Relaxed structures from a DFT study of acetic acid adsorbed on chlorinated α-Al2O3(0001), with 5.1 terminal Cl and 5.1 bridging OH per nm²

They can include metastable forms and reference structures, such as a clean host or a free molecule. Learned potentials proposed many of the starting structures, and made any amorphous part.

A slab (Al56C2Cl14H18O86), relaxed in r2SCAN+rVV10 with the first 49 atoms held:
176
Lattice="12.5758 0 0 -6.2879 10.891 0 0 0 33" pbc="T T F"
Cl 7.958 1.451 5
Cl 3.473 2.996 5
Cl -1.035 4.543 5
Cl 7.07 6.114 5
Cl 2.557 7.667 5
Cl -1.926 9.218 5
Cl 6.163 10.778 5.001
H 1.761 1.189 6.833
H 9.84 2.751 6.829
H 5.354 4.301 6.833
H 0.86 5.86 6.831
H -3.632 7.416 6.831
H 4.453 8.972 6.831
H -0.038 10.528 6.832
Al 7.937 1.525 7.087
Al 3.446 3.079 7.087
Al -1.046 4.635 7.087
Al 7.04 6.192 7.087
Al 2.547 7.748 7.087
Al -1.944 9.303 7.087
Al 6.141 10.86 7.087
O 1.212 1.088 7.631
O 9.296 2.645 7.631
O 4.805 4.2 7.631
O 0.312 5.756 7.629
O -4.177 7.312 7.631
O 3.905 8.868 7.629
O -0.585 10.424 7.63
O 10.987 0.624 7.8
O 3.785 1.535 7.829
O 6.496 2.179 7.801
O -0.706 3.09 7.828
O 2.005 3.735 7.8
O 7.378 4.646 7.828
O -2.487 5.291 7.801
O 2.886 6.202 7.827
O 5.598 6.847 7.8
O -1.605 7.758 7.828
O 1.106 8.403 7.801
O 6.479 9.314 7.828
O -3.385 9.959 7.801
O 1.988 10.87 7.827
Al 5.338 1.126 8.641
Al 0.847 2.682 8.64
Al 8.931 4.238 8.641
Al 4.44 5.794 8.639
Al -0.051 7.349 8.64
Al -4.543 8.906 8.641
Al 3.542 10.462 8.64
Al 2.734 0.52 8.988
Al 10.819 2.075 8.986
Al 6.329 3.631 8.988
Al 1.837 5.188 8.984
Al -2.656 6.745 8.985
Al 5.429 8.301 8.987
Al 0.937 9.856 8.985
O 4.306 0.078 9.882
O 6.743 0.546 9.91
O 9.612 0.967 9.922
O -0.185 1.635 9.882
O 2.254 2.103 9.913
O 5.118 2.521 9.922
O 7.903 3.189 9.885
O 10.339 3.657 9.913
O 0.627 4.075 9.923
O 3.409 4.746 9.879
O 5.85 5.214 9.915
O 8.711 5.632 9.924
O -1.084 6.301 9.879
O 1.356 6.767 9.905
O 4.22 7.185 9.919
O 7.001 7.86 9.885
O -3.137 8.326 9.915
O -0.275 8.743 9.919
O 2.512 9.415 9.874
O 4.953 9.885 9.913
O -4.766 10.297 9.928
Al 12.561 0.007 10.744
Al 8.072 1.552 10.74
Al 3.58 3.116 10.733
Al -0.912 4.67 10.732
Al 7.173 6.227 10.736
Al 2.68 7.785 10.729
Al -1.81 9.338 10.738
Al 5.411 1.025 11.247
Al 0.913 2.586 11.245
Al 9.002 4.133 11.245
Al 4.51 5.704 11.244
Al 0.017 7.255 11.237
Al -4.478 8.811 11.248
Al 3.611 10.364 11.249
O 8.356 0.082 12.04
O 1.337 8.261 12.048
O 11.219 0.482 12.082
O 1.088 0.95 12.096
O 3.871 1.626 12.057
O 6.732 2.048 12.067
O 9.179 2.512 12.124
O -0.625 3.181 12.063
O 2.24 3.603 12.073
O 4.68 4.072 12.103
O 7.466 4.738 12.063
O -2.256 5.153 12.071
O 0.189 5.624 12.095
O 2.97 6.293 12.059
O 5.835 6.715 12.076
O 8.276 7.179 12.11
O -1.521 7.851 12.057
O 3.794 8.725 12.076
O 6.56 9.404 12.083
O -3.152 9.824 12.074
O -0.704 10.286 12.108
Al 2.656 0.513 12.992
Al 10.748 2.054 13.036
Al 6.253 3.624 12.991
Al 1.761 5.197 12.995
Al -2.724 6.738 13.001
Al 5.338 8.309 13.017
Al 0.888 9.842 13.013
Al 8.145 1.449 13.339
Al 3.651 3.025 13.329
Al -0.843 4.578 13.322
Al 7.235 6.137 13.331
Al 2.749 7.71 13.323
Al -1.73 9.245 13.337
Al 6.326 10.801 13.353
O 6.969 0.421 14.179
O 9.67 1.046 14.196
O 2.501 1.969 14.177
O 5.2 2.615 14.156
O -1.989 3.533 14.203
O 0.71 4.185 14.154
O 6.085 5.081 14.184
O 8.786 5.726 14.176
O 1.6 6.653 14.19
O 4.296 7.28 14.155
O -2.896 8.196 14.182
O -0.189 8.831 14.173
O 2.391 9.325 14.202
O 5.166 9.76 14.238
O -4.686 10.397 14.172
O -0.298 1.528 14.306
O -1.216 6.177 14.309
O 7.764 3.059 14.354
O 3.285 4.614 14.368
O 6.873 7.724 14.364
O -2.11 10.837 14.355
Al 1.049 2.627 14.85
Al 5.533 1.067 14.889
Al 9.124 4.168 14.862
Al 4.641 5.739 14.887
Al 0.149 7.286 14.902
Al -4.342 8.843 14.879
H 7.197 2.961 15.137
H -1.727 6.073 15.13
H 1.929 9.207 15.06
Al 3.763 10.446 15.076
H -2.665 10.735 15.147
H 11.786 1.35 15.154
H 2.727 4.508 15.157
H 6.329 7.606 15.162
O 11.138 0.629 16.383
Cl 2.72 9.719 16.898
Cl 5.504 1.175 16.984
Cl 1.117 2.742 16.957
Cl 9.114 4.159 16.991
Cl 4.705 5.865 16.982
Cl -0.105 7.13 16.981
Cl -4.322 8.882 16.984
C 11.2 0.739 17.632
H 10.341 2.44 17.622
H 5.425 9.628 18.079
O 10.742 1.784 18.24
C 5.552 10.623 18.498
H -5.952 10.848 18.5
H 5.174 10.686 19.514

A slab (Al56C2Cl14H18O86), relaxed in r2SCAN+rVV10 with the first 49 atoms held:
176
Lattice="12.5758 0 0 -6.2879 10.891 0 0 0 33" pbc="T T F"
Cl 7.958 1.451 5
Cl 3.473 2.996 5
Cl -1.035 4.543 5
Cl 7.07 6.114 5
Cl 2.557 7.667 5
Cl -1.926 9.218 5
Cl 6.163 10.778 5.001
H 1.761 1.189 6.833
H 9.84 2.751 6.829
H 5.354 4.301 6.833
H 0.86 5.86 6.831
H -3.632 7.416 6.831
H 4.453 8.972 6.831
H -0.038 10.528 6.832
Al 7.937 1.525 7.087
Al 3.446 3.079 7.087
Al -1.046 4.635 7.087
Al 7.04 6.192 7.087
Al 2.547 7.748 7.087
Al -1.944 9.303 7.087
Al 6.141 10.86 7.087
O 1.212 1.088 7.631
O 9.296 2.645 7.631
O 4.805 4.2 7.631
O 0.312 5.756 7.629
O -4.177 7.312 7.631
O 3.905 8.868 7.629
O -0.585 10.424 7.63
O 10.987 0.624 7.8
O 3.785 1.535 7.829
O 6.496 2.179 7.801
O -0.706 3.09 7.828
O 2.005 3.735 7.8
O 7.378 4.646 7.828
O -2.487 5.291 7.801
O 2.886 6.202 7.827
O 5.598 6.847 7.8
O -1.605 7.758 7.828
O 1.106 8.403 7.801
O 6.479 9.314 7.828
O -3.385 9.959 7.801
O 1.988 10.87 7.827
Al 5.338 1.126 8.641
Al 0.847 2.682 8.64
Al 8.931 4.238 8.641
Al 4.44 5.794 8.639
Al -0.051 7.349 8.64
Al -4.543 8.906 8.641
Al 3.542 10.462 8.64
Al 2.735 0.52 8.987
Al 10.818 2.076 8.986
Al 6.33 3.63 8.989
Al 1.836 5.188 8.984
Al -2.656 6.745 8.985
Al 5.428 8.301 8.986
Al 0.938 9.856 8.985
O 4.307 0.078 9.883
O 6.745 0.546 9.913
O 9.612 0.967 9.924
O -0.185 1.636 9.881
O 2.254 2.103 9.912
O 5.119 2.521 9.923
O 7.904 3.187 9.887
O 10.34 3.656 9.915
O 0.626 4.075 9.924
O 3.409 4.745 9.879
O 5.849 5.213 9.912
O 8.712 5.633 9.922
O -1.084 6.302 9.88
O 1.355 6.767 9.905
O 4.22 7.184 9.917
O 7.002 7.859 9.881
O -3.135 8.327 9.915
O -0.275 8.744 9.92
O 2.511 9.416 9.874
O 4.953 9.885 9.912
O -4.764 10.298 9.925
Al 12.561 0.008 10.737
Al 8.073 1.552 10.748
Al 3.58 3.115 10.733
Al -0.913 4.671 10.735
Al 7.174 6.226 10.731
Al 2.679 7.785 10.728
Al -1.809 9.339 10.739
Al 5.414 1.027 11.248
Al 0.911 2.588 11.245
Al 9.004 4.13 11.249
Al 4.508 5.701 11.242
Al 0.016 7.256 11.239
Al -4.476 8.811 11.243
Al 3.611 10.366 11.25
O 1.336 8.261 12.049
O 8.362 0.084 12.051
O 11.219 0.485 12.083
O 1.09 0.95 12.091
O 3.871 1.627 12.056
O 6.734 2.046 12.071
O 9.182 2.509 12.134
O -0.625 3.18 12.07
O 2.239 3.602 12.073
O 4.681 4.07 12.102
O 7.465 4.737 12.057
O -2.254 5.153 12.069
O 0.188 5.625 12.096
O 2.969 6.292 12.057
O 5.835 6.713 12.069
O 8.275 7.184 12.106
O -1.523 7.852 12.062
O 3.791 8.722 12.068
O 6.563 9.404 12.071
O -3.152 9.824 12.076
O -0.703 10.287 12.111
Al 2.656 0.517 12.987
Al 6.256 3.622 12.992
Al 1.759 5.197 12.995
Al -2.726 6.739 13
Al 5.336 8.304 12.999
Al 0.89 9.843 13.017
Al 10.751 2.057 13.053
Al 3.652 3.026 13.329
Al -0.848 4.581 13.327
Al 7.235 6.134 13.324
Al 2.749 7.708 13.322
Al -1.73 9.247 13.34
Al 6.324 10.799 13.335
Al 8.156 1.449 13.357
O 4.299 7.276 14.149
O 6.973 0.421 14.187
O 9.683 1.042 14.228
O 2.499 1.97 14.175
O 5.2 2.616 14.158
O -1.996 3.541 14.212
O 0.708 4.187 14.156
O 6.085 5.08 14.178
O 8.786 5.732 14.154
O 1.599 6.653 14.191
O -2.898 8.203 14.197
O -0.189 8.833 14.175
O 2.394 9.323 14.203
O 5.168 9.745 14.204
O -4.69 10.402 14.17
O -0.294 1.525 14.304
O -1.218 6.181 14.312
O 7.771 3.062 14.359
O 3.283 4.614 14.364
O 6.871 7.72 14.359
O -2.111 10.842 14.352
Al 1.049 2.632 14.848
Al 5.535 1.069 14.89
Al 9.12 4.189 14.884
Al 4.641 5.736 14.884
Al 0.149 7.288 14.904
Al -4.358 8.845 14.859
H 7.205 2.973 15.144
H -1.727 6.07 15.135
H 6.31 7.607 15.146
H 1.937 9.201 15.063
Al 3.785 10.422 15.077
H -2.67 10.75 15.141
H -0.747 1.294 15.157
H 2.729 4.509 15.156
O 11.35 0.383 16.375
Cl 2.779 9.666 16.902
Cl 5.493 1.158 16.987
Cl 1.125 2.739 16.956
Cl 9.03 4.318 16.984
Cl 4.689 5.849 16.978
Cl -0.103 7.144 16.983
Cl -4.412 8.916 16.989
C 11.416 0.542 17.62
H 6.6 10.248 17.737
H 9.54 1.442 17.964
H 10.943 2.471 18.222
O 6.02 10.802 18.312
C 10.547 1.462 18.373
H 10.556 1.229 19.433

A slab (Al56C2Cl14H18O86), relaxed in r2SCAN+rVV10 with the first 49 atoms held:
176
Lattice="12.5758 0 0 -6.2879 10.891 0 0 0 33" pbc="T T F"
Cl 7.958 1.451 5
Cl 3.473 2.996 5
Cl -1.035 4.543 5
Cl 7.07 6.114 5
Cl 2.557 7.667 5
Cl -1.926 9.218 5
Cl 6.163 10.778 5.001
H 1.761 1.189 6.833
H 9.84 2.751 6.829
H 5.354 4.301 6.833
H 0.86 5.86 6.831
H -3.632 7.416 6.831
H 4.453 8.972 6.831
H -0.038 10.528 6.832
Al 7.937 1.525 7.087
Al 3.446 3.079 7.087
Al -1.046 4.635 7.087
Al 7.04 6.192 7.087
Al 2.547 7.748 7.087
Al -1.944 9.303 7.087
Al 6.141 10.86 7.087
O 1.212 1.088 7.631
O 9.296 2.645 7.631
O 4.805 4.2 7.631
O 0.312 5.756 7.629
O -4.177 7.312 7.631
O 3.905 8.868 7.629
O -0.585 10.424 7.63
O 10.987 0.624 7.8
O 3.785 1.535 7.829
O 6.496 2.179 7.801
O -0.706 3.09 7.828
O 2.005 3.735 7.8
O 7.378 4.646 7.828
O -2.487 5.291 7.801
O 2.886 6.202 7.827
O 5.598 6.847 7.8
O -1.605 7.758 7.828
O 1.106 8.403 7.801
O 6.479 9.314 7.828
O -3.385 9.959 7.801
O 1.988 10.87 7.827
Al 5.338 1.126 8.641
Al 0.847 2.682 8.64
Al 8.931 4.238 8.641
Al 4.44 5.794 8.639
Al -0.051 7.349 8.64
Al -4.543 8.906 8.641
Al 3.542 10.462 8.64
Al 2.734 0.52 8.988
Al 10.82 2.075 8.988
Al 6.329 3.631 8.987
Al 1.836 5.187 8.984
Al -2.656 6.744 8.984
Al 5.429 8.302 8.988
Al 0.938 9.856 8.985
O 4.308 0.077 9.879
O 6.747 0.546 9.912
O 9.613 0.965 9.925
O -0.185 1.634 9.884
O 2.254 2.102 9.912
O 5.12 2.521 9.921
O 7.903 3.188 9.884
O 10.338 3.657 9.912
O 0.626 4.075 9.923
O 3.41 4.746 9.878
O 5.849 5.215 9.913
O 8.71 5.632 9.922
O -1.084 6.301 9.877
O 1.356 6.768 9.905
O 4.219 7.187 9.921
O 7 7.86 9.883
O -3.137 8.326 9.912
O -0.273 8.744 9.919
O 2.513 9.415 9.876
O 4.954 9.885 9.919
O -4.765 10.298 9.928
Al 8.074 1.554 10.741
Al 3.579 3.114 10.732
Al -0.913 4.67 10.732
Al 7.174 6.228 10.734
Al 2.679 7.785 10.728
Al -1.811 9.337 10.734
Al 12.563 0.007 10.753
Al 5.412 1.028 11.243
Al 0.911 2.587 11.248
Al 9.002 4.132 11.247
Al 4.51 5.7 11.243
Al 0.016 7.252 11.237
Al -4.48 8.813 11.247
Al 3.616 10.368 11.249
O 3.874 1.625 12.049
O 8.359 0.073 12.051
O 11.222 0.487 12.094
O 1.088 0.951 12.1
O 6.735 2.045 12.069
O 9.179 2.509 12.124
O -0.631 3.178 12.063
O 2.242 3.602 12.069
O 4.682 4.068 12.1
O 7.463 4.735 12.058
O -2.255 5.155 12.066
O 0.186 5.625 12.093
O 2.97 6.288 12.058
O 5.834 6.714 12.072
O 8.272 7.18 12.102
O -1.523 7.85 12.051
O 1.34 8.261 12.051
O 3.79 8.734 12.097
O 6.563 9.409 12.084
O -3.15 9.823 12.07
O -0.706 10.287 12.102
Al 2.66 0.512 12.987
Al 10.755 2.061 13.05
Al 6.252 3.625 12.992
Al 1.755 5.184 13.002
Al -2.73 6.738 12.991
Al 5.351 8.303 13.015
Al 0.872 9.841 13
Al 8.142 1.458 13.339
Al 3.655 3.022 13.328
Al -0.854 4.579 13.323
Al 7.235 6.133 13.328
Al 2.749 7.687 13.32
Al -1.736 9.243 13.332
Al -6.236 10.822 13.371
O 0.694 4.176 14.135
O 6.978 0.412 14.179
O 9.676 1.04 14.185
O 2.501 1.958 14.156
O 5.205 2.607 14.152
O -2.006 3.54 14.201
O 6.082 5.079 14.177
O 8.787 5.725 14.153
O 1.594 6.643 14.182
O 4.296 7.277 14.154
O -2.896 8.191 14.175
O -0.191 8.826 14.158
O 5.186 9.763 14.234
O -4.674 10.388 14.173
O -1.219 6.175 14.327
O 2.365 9.29 14.261
O -0.283 1.516 14.375
O 7.772 3.054 14.368
O 3.285 4.598 14.375
O 6.87 7.721 14.361
O -2.103 10.833 14.355
Al 5.539 1.062 14.891
Al 1.07 2.641 14.861
Al 9.119 4.181 14.886
Al 4.637 5.731 14.891
Al 0.145 7.281 14.892
Al -4.339 8.832 14.882
Al 3.719 10.39 14.933
H 7.198 2.959 15.148
H -1.758 6.081 15.13
H 1.88 9.169 15.099
H -2.666 10.734 15.141
H 2.774 4.43 15.194
H 6.334 7.596 15.165
H -0.793 1.434 15.267
O 11.097 1.651 16.558
Cl 1.504 3.025 16.899
Cl 3.236 9.914 16.949
Cl 5.538 1.164 16.984
Cl 8.979 4.395 16.994
Cl 4.717 5.855 16.981
Cl 0.014 7.261 16.982
Cl -4.312 8.852 16.984
H -6.054 10.879 17.579
C 11.334 1.51 17.762
H 10.129 2.881 18.165
C 12.268 0.523 18.352
O 10.715 2.258 18.645
H 5.404 10.706 18.949
H 0.389 1.033 19.018

A slab (Al56C2Cl14H18O86), relaxed in r2SCAN+rVV10 with the first 49 atoms held:
176
Lattice="12.5758 0 0 -6.2879 10.891 0 0 0 33" pbc="T T F"
Cl 7.958 1.451 5
Cl 3.473 2.996 5
Cl -1.035 4.543 5
Cl 7.07 6.114 5
Cl 2.557 7.667 5
Cl -1.926 9.218 5
Cl 6.163 10.778 5.001
H 1.761 1.189 6.833
H 9.84 2.751 6.829
H 5.354 4.301 6.833
H 0.86 5.86 6.831
H -3.632 7.416 6.831
H 4.453 8.972 6.831
H -0.038 10.528 6.832
Al 7.937 1.525 7.087
Al 3.446 3.079 7.087
Al -1.046 4.635 7.087
Al 7.04 6.192 7.087
Al 2.547 7.748 7.087
Al -1.944 9.303 7.087
Al 6.141 10.86 7.087
O 1.212 1.088 7.631
O 9.296 2.645 7.631
O 4.805 4.2 7.631
O 0.312 5.756 7.629
O -4.177 7.312 7.631
O 3.905 8.868 7.629
O -0.585 10.424 7.63
O 10.987 0.624 7.8
O 3.785 1.535 7.829
O 6.496 2.179 7.801
O -0.706 3.09 7.828
O 2.005 3.735 7.8
O 7.378 4.646 7.828
O -2.487 5.291 7.801
O 2.886 6.202 7.827
O 5.598 6.847 7.8
O -1.605 7.758 7.828
O 1.106 8.403 7.801
O 6.479 9.314 7.828
O -3.385 9.959 7.801
O 1.988 10.87 7.827
Al 5.338 1.126 8.641
Al 0.847 2.682 8.64
Al 8.931 4.238 8.641
Al 4.44 5.794 8.639
Al -0.051 7.349 8.64
Al -4.543 8.906 8.641
Al 3.542 10.462 8.64
Al 2.737 0.518 8.989
Al 10.819 2.077 8.984
Al 6.327 3.633 8.986
Al 1.835 5.189 8.986
Al -2.656 6.745 8.985
Al 5.43 8.3 8.986
Al 0.937 9.855 8.987
O 4.312 0.075 9.887
O 6.747 0.544 9.915
O 9.608 0.963 9.924
O -0.184 1.634 9.879
O 2.256 2.101 9.913
O 5.119 2.521 9.922
O 7.898 3.191 9.88
O 10.338 3.656 9.905
O 0.627 4.072 9.918
O 3.409 4.747 9.881
O 5.848 5.215 9.914
O 8.708 5.632 9.92
O -1.082 6.305 9.874
O 1.36 6.773 9.911
O 4.219 7.186 9.924
O 7.001 7.858 9.883
O -3.136 8.325 9.913
O -0.269 8.746 9.925
O 2.509 9.416 9.881
O 4.949 9.882 9.911
O -4.762 10.3 9.922
Al 12.562 0.003 10.732
Al 8.07 1.559 10.735
Al 3.581 3.114 10.731
Al -0.914 4.674 10.728
Al 7.174 6.228 10.739
Al 2.68 7.787 10.737
Al -1.808 9.331 10.748
Al 5.411 1.019 11.249
Al 0.915 2.59 11.242
Al 8.999 4.144 11.239
Al 4.507 5.699 11.242
Al 0.018 7.255 11.249
Al -4.467 8.806 11.248
Al 3.606 10.367 11.245
O -2.257 5.15 12.05
O 8.358 0.068 12.07
O 11.222 0.491 12.073
O 1.088 0.958 12.102
O 3.872 1.625 12.057
O 6.729 2.042 12.069
O 9.171 2.514 12.096
O -0.624 3.18 12.058
O 2.243 3.601 12.069
O 4.682 4.072 12.106
O 7.46 4.741 12.062
O 0.198 5.61 12.068
O 2.97 6.292 12.07
O 5.831 6.712 12.075
O 8.28 7.176 12.111
O -1.519 7.863 12.051
O 1.338 8.265 12.082
O 3.785 8.729 12.091
O 6.566 9.406 12.055
O -3.147 9.826 12.071
O -0.699 10.289 12.134
Al 2.663 0.51 12.992
Al 10.742 2.085 12.995
Al 6.257 3.627 13
Al 1.743 5.192 12.998
Al -2.703 6.731 13.017
Al 5.351 8.296 12.986
Al 0.87 9.837 13.053
Al 8.134 1.469 13.327
Al 3.642 3.022 13.323
Al -0.844 4.597 13.322
Al 7.253 6.135 13.34
Al 2.731 7.687 13.335
Al -6.229 10.806 13.329
Al -1.724 9.228 13.357
O 0.706 4.165 14.149
O 6.987 0.43 14.212
O 9.691 1.076 14.155
O 2.493 1.969 14.178
O 5.193 2.621 14.154
O -1.994 3.541 14.191
O 6.084 5.092 14.197
O 8.793 5.722 14.175
O -1.199 6.211 14.204
O 1.574 6.633 14.204
O 4.293 7.29 14.169
O -2.907 8.201 14.187
O -0.198 8.822 14.228
O 5.194 9.749 14.174
O -4.681 10.395 14.158
O 7.765 3.069 14.312
O 2.4 9.304 14.304
O -0.31 1.502 14.364
O 3.278 4.608 14.359
O 6.872 7.731 14.351
O -2.11 10.841 14.359
Al 3.744 10.411 14.847
Al 5.527 1.078 14.884
Al 1.048 2.624 14.883
Al 9.132 4.176 14.903
Al 4.624 5.733 14.859
Al -4.346 8.848 14.89
H 7.256 2.958 15.135
H 2.716 4.495 15.145
H -1.657 6.09 15.063
Al 0.192 7.311 15.076
H 6.313 7.638 15.14
H -2.678 10.754 15.144
H 11.712 1.397 15.157
H 1.949 9.071 15.158
O 1.473 8.159 16.374
Cl -0.818 6.561 16.902
Cl 5.438 1.206 16.984
Cl 1.097 2.739 16.978
Cl 8.879 4.032 16.983
Cl 4.571 5.804 16.989
Cl -4.39 8.935 16.987
Cl 3.822 10.519 16.955
C 1.536 8.318 17.619
H 3.007 7.132 17.74
H -0.334 9.242 17.946
H 1.083 10.242 18.245
O 2.425 7.686 18.314
C 0.666 9.238 18.371
H 0.653 8.988 19.427
